Simulation summary

Crystal, Symmetry, Case, Method, Remark, ΔE_f [eV]
SrZnC2N4, P2_1/m, "neutral Sr vacancy defect, 32-atom supercell, elemental reference states", rVV10, doubtful: it includes the strain energy of another functional's geometry, 7.84
W4MoGe5Si5, Cm, "neutral Si vacancy defect (site 3 of 5), 30-atom supercell, elemental reference states", MACE-MPA-0 (machine-learned potential), -, 1.64
In4Ga3AlP8, Cm, "neutral Ga vacancy defect (site 1 of 2), 32-atom supercell, elemental reference states", PBEsol+D3(BJ), doubtful: it includes the strain energy of another functional's geometry, 4.38
Zn3GeSb4, I-42m, "neutral Zn vacancy (site 1 of 2), 32-atom cell, from the pure elements", LDA, doubtful: it includes the strain energy of another functional's geometry, 1.66
Al5AsSb4, Imm2, "neutral O interstitial defect, 50-atom supercell, elemental reference states", HSE06, doubtful: it includes the strain energy of another functional's geometry, -1.05
NbPt, P4/mmm, "neutral O interstitial defect, supercell of 32 atoms, under niobium-rich conditions", r²SCAN, -, -1.63
Si4GeSn3, Pmm2, "neutral Ge vacancy defect, 32-atom supercell, elemental reference states", MACE-MPA-0 (machine-learned potential), -, 1.06
BaFe2Al9, P6/mmm, "neutral C interstitial, 24-atom cell, from the pure elements", r²SCAN, doubtful: it includes the strain energy of another functional's geometry, 2.30